DFT results

- CeYNi<sub>4</sub> (#216), spin polarisation off: DFT (r2SCAN) formation energy from the elements -0.32 eV/atom
- NaBa<sub>4</sub>Sb<sub>3</sub>O<sub>12</sub> (#229): DFT (r2SCAN) formation energy from the elements -2.37 eV/atom